First-principles data

low-density a-InGaZnO4 (ρ = 4.75 g/cm³), In atom (bonded to 5 O; to 6 O without the defect; 2.61 Å from the defect) at interstitial H (charge -1; as a hydroxyl; nearest metals Zn at 2.5 Å, In at 2.6 Å, Zn at 2.6 Å, In at 3.0 Å and Zn at 3.0 Å) by HSE06 on r²SCAN geometries (remark: such values missed their lab check, which had only other elements; a learned potential made the glass; it may ionize in a larger cell; metals trap two of the electrons, and in HSE06 such forms are almost never as stable as charge +1) => nuclear quadrupole interaction constant C_Q(¹¹⁵In) -259 MHz